Ru-decorated Σ13 [001](510) symmetrical tilt boundary in fcc copper, substituting for Cu, 1.02 solute atoms per nm² by r2SCAN => shortest Ru–Cu interatomic distance 2.63 Å, Bader partial charge on the Ru solute -0.02 e, dilation normal to the GB plane relative to the clean GB -0.01 Å
interstitial Zn in amorphous WO3, charge +2, mean over cells' lowest sites by r2SCAN (remark: a learned potential made the glass) => net atomic charge of Zn from Bader analysis 1.46 e, total magnetic moment 0.0 Bohr magnetons
TaSi2 [P6222], Bi migration by the vacancy mechanism, on Si's site, paired with a vacancy of Si by r2SCAN => Q_Bader(Bi), lowest-energy state -0.26 e, m_Bi, lowest-energy state 0 Bohr magnetons, ΔV_rel (ground state) 10.6 Å^3, shortest Bi-Ta distance in the lowest-energy state 2.67 Å, shortest Bi-Si distance in the lowest-energy state 2.74 Å
clean InN(0001) with a 2×2 In-adatom reconstruction, reaction N2H4(g) → NH2* + NH2* (dissociative adsorption; NH2 goes to the In rest atom and NH2 to the In adatom) at an adatom and the nearest rest atom (bare In and bare In), 1.30 nm² cell by HSE06-D3(BJ)//r2SCAN+rVV10 (remark: not checked against measurements; its electronic state is in doubt) => E_ads before reaction (negative = bound) -2.02 eV, ΔE_rxn from the separated reactants to the product -3.61 eV
V_Si near the Si4O5N2/Si(001) interface, 1.0 Å into the Si from interface 1, at a site bonded to 1 O + 3 Si by HSE06 (remark: one site in one model; one charge is only metastable; a nearby site is lower; a lower state of another sort isn't counted; this method missed its lab check) => (0/-1) charge transition level above the Si VBM 1.36 eV, trap level depth Ec − Et for the 0/-1 transition, relative to Ec of silicon -0.23 eV, Et − Ev (0/-1), a-Si4O5N2 3.85 eV, E_CBM(a-Si4O5N2) − ε(0/-1) 2.15 eV
the gas-phase oxidative addition Pt(CH3)2(cod) + N2H4 → Pt(CH3)2(NH2)2(cod), cod: 1,5-cyclooctadiene by PBE0-D3(BJ)//ωB97X-D3(BJ) (remark: the same calculation in ωB97M-V missed its lab check on activation energies; spin-contaminated) => enthalpy of the singlet transition state relative to the separated reactants at 298 K 263.0 kJ mol⁻¹
GaAs [F-43m], Ni on Ga's site at the Ga core of the Lomer edge dislocation, Burgers vector 1/2⟨110⟩, line along ⟨110⟩, glide plane (001), core structure: 5/7 ring, one defect per 16.0 Å of line by r2SCAN (remark: not checked against measurements; the crystal between the cell's cores is strongly sheared) => 0/-1 charge-state transition energy in the bulk crystal, away from the dislocation, referenced to the bulk valence band edge 0.29 eV
α-Al2O3 [R-3c], Au on Al's site, charge -1, spin 1/2, about C1 symmetry by HSE06 => total aluminum spin population 0.00 electrons, total gold spin population 0.57 electrons, total oxygen spin population 0.43 electrons
reactant complex of the gas-phase reaction HfCp2Cl2 + cyclo[OSiH2OSiH2OSiH2] → Hf(OSiH2OSiH2OSiH2(cyclo[CHCHCHCHCH]))CpCl2, singlet; second reactant: a molecular model of a siloxane ring of three Si; surface modeled: silica by PBE0-D3(BJ)//ωB97X-D3(BJ) (remark: not checked against measurements) => H − H(separated reactants) at 298 K -26.4 kJ mol⁻¹
borosilicate glass with an atomic ratio B:Si = 4:15 (modeled as Si30B8O72), reaction Si-O + NH3 → Si-NH2 + H-O of one molecule with one Si-O bond, at one 1.62 Å bond picked for a low transition state, with the attacked Si bonded to 4 O, and the leaving O to 1 B and 1 Si at an angle of 126° to the bond, before the molecule comes by r2SCAN+rVV10 (remark: the glass is a bond-switching model) => Bader charge on Si at the site of attack 3.27 e, net atomic charge of the leaving O from Bader analysis -1.62 e
amorphous indium-zinc oxide (1:3 In:Zn), In atom (neighbours O at 2.07, 2.09, 2.09, 2.13 and 2.27 Å; nearest metal Zn at 3.03 Å; 2.8 Å from the defect) at interstitial H (charge +1; as a hydroxyl; nearest metals Zn at 2.4 Å, Zn at 2.5 Å, Zn at 2.7 Å, In at 2.8 Å and Zn at 3.0 Å) by LAK ΔSCF on r2SCAN geometries (remark: not checked against measurements; a learned potential made the glass; without the cell's charged background, about 0.2 eV higher per unit of positive charge) => In 3d core-level binding energy shift relative to the In average in the defect-free film 0.21 eV
HfC [Fm-3m], In on Hf's site, rich limits set by the pure elements or spontaneous vacancies, ignoring other compounds by RPBE on r2SCAN geometries (remark: not checked against measurements) => In impurity formation energy in the Hf-rich limit, referenced to bulk In 5.35 eV, In impurity formation energy in the C-rich limit, referenced to bulk In 4.23 eV
ZnTe [F-43m], Fe on Zn's site, net spin 4 μB at charge 0 and 3 μB at charge -1 by HISS (remark: such barriers missed their lab check, and real ones can be far lower) => ΔEb for electron capture, q = 0 (classical, from potential energy curves along the configuration coordinate) 0.36 eV, nonradiative electron capture barrier in the Marcus approximation, charge state 0 before capture 0.35 eV
the aqueous equilibrium [TaO(OH)3(H2O)2] + C7H6O3 ⇌ [Ta(C7H4O3)(OH)3(H2O)] + 2 H2O, ligand, in any protonation state: salicylate by ωB97M-V/SMD//B3LYP-D4 with 12 explicit outer waters (remark: not checked against measurements, and ωB97M-V/SMD's mean absolute error on binding constants is 2.5 log units) => log10(Keq) at T = 25 °C 7.1, standard reaction free energy ΔG° at 25 °C -40.4 kJ mol⁻¹
Ag at the coincidence interface of Mo(110) with Ru(0001), one solute atom per 1.05 nm², matched at 15:16 surface cells, rotated by 24.7°, Ru strained by 3% and 0.9% by PBEsol (remark: the same calculation in r2SCAN missed its lab check; an idealized interface, with no sites tried inside the Ru) => solute-induced change in the work of separation per solute atom in the Rice-Wang model, solute on the Ru side after fracture (negative = embrittling) -1.00 eV
InF3(01-12), ligand transfer F* + GaCl3 → Cl* + GaFCl2, which hands Cl to a top In atom (originally bonded to 6 F), 1.17 nm² cell by RPBE//r2SCAN+rVV10 (remark: not checked against measurements) => E_ads before reaction (negative = bound) -0.57 eV, ΔE_rxn (separated reactants → separated products) 0.12 eV, reaction energy with products still adsorbed, relative to the separated reactants 0.40 eV, product desorption energy -0.29 eV
AgSbP2S6 (monolayer, CuInP2S6-type), in a form that is antipolar, with alternate rows of cells reversed, on the polar form's lattice by PBEsol (remark: not checked against measurements) => energy measured from the polar state -22.4 meV per 10-atom cell
4H-SiC [P63mc], B on C's site next to vanadium (V, which isn't a vacancy) on Si's site, 4H polytype, charge -1, spin 1/2, on the quasi-cubic site of C and the quasi-cubic site of Si, about Cs symmetry, nucleus: B with 3 Si at 1.92 to 1.93 Å and 1 V at 2.00 Å, part of the defect, 2.0 Å from the atom with the most spin by HSE06 (remark: a mean over unlike nuclei or directions; sensitive to the k-mesh; in a test radical the isotropic part was over 25% off the all-electron value) => isotropic hyperfine parameter a for ¹¹B -24.8 MHz, ¹¹B anisotropic hyperfine constant b (A∥ = a + 2b) 1.19 MHz
isolated Ni atom dissolved in compacted a-SiO2, charge 0, mean over cells by r2SCAN (remark: the glass is a bond-switching model; an electronic state is unsure) => Bader charge of nickel (Ni) at the saddle point of the diffusion hop 0.26 e, total magnetic moment at the transition state of migration 0.0 Bohr magnetons, minimum Ni–neighbour separation at the saddle point of the migration path 1.90 Å, E_strain of the glass (transition state of migration) 0.95 eV
corundum-type gallia, substitutional P impurity at the O site (PO), charge +5, P relaxed off the site, like an interstitial beside a vacancy, no free-carrier scattering, 1e20 defects/cm³, averaged over directions by HSE06 (partly with r2SCAN force constants) + T-matrix and Boltzmann transport (remark: the same calculation in r2SCAN missed its lab check on dopants that give free carriers; the defect's scattering is probably a little low) => κph at room temperature for a 20 nm phonon-boundary scattering length 4.19 W/(m·K), κph at room temperature for a 100 nm phonon-boundary scattering length 5.53 W/(m·K), κph at room temperature for a 1000 nm phonon-boundary scattering length 7.54 W/(m·K)
solid Zn(C17H32N3)2 (C17H32N3 has SMILES CCN(CC)C(=NC1CCCCC1)[N-]C1CCCCC1), molecular crystal, space group P21/c, 4 formula units per primitive cell by rev-vdW-DF2 (remark: this method missed its lab check on differences between like compounds; this functional's sublimation energies depend on the pseudopotentials) => static energy of sublimation ΔE_sub, phonons and molecular vibrations excluded 201.2 kJ mol⁻¹, estimated sublimation enthalpy ΔH_sub at 298 K (static ΔE_sub − 2RT) 196.2 kJ mol⁻¹, cohesive energy of the crystal relative to unrelaxed molecules 206.5 kJ mol⁻¹, negative of the monomer deformation energy in the crystal (−E_def) -5.4 kJ mol⁻¹
gaseous La(SiMe3)Cl2, name: dichloro(trimethylsilyl)lanthanum by binary-encounter-Bethe (BEB) theory on Hartree-Fock orbitals with an ωB97M-V threshold (remark: not checked against measurements) => Maxwellian EII rate coefficient at kT_e = 2 eV 1.1e-15 m³/s, Maxwellian EII rate coefficient at kT_e = 3 eV 6.7e-15 m³/s, Maxwellian EII rate coefficient at kT_e = 5 eV 3.8e-14 m³/s, Maxwellian EII rate coefficient at kT_e = 10 eV 1.8e-13 m³/s
BCl3/fluorinated MgO(111), 13.1 nm⁻² bridging F, coverage 1.09 per nm², intact by rev-vdW-DF2//r2SCAN+rVV10 (remark: not checked against measurements) => ΔE_ads (negative means binding) -0.26 eV
amorphous indium-zinc oxide (5:1 In:Zn), nearest metal to an H on metal at an O vacancy holding one H (charge +1) by r2SCAN ΔSCF (remark: not checked against measurements; a learned potential made the glass; some sites include a lasting rearrangement of the glass) => 1σ scatter in ΔEB(In 3d) over 14 sites where the atom is In 0.23 eV, 1σ scatter in ΔEB(Zn 2p) over 7 sites where the atom is Zn 0.08 eV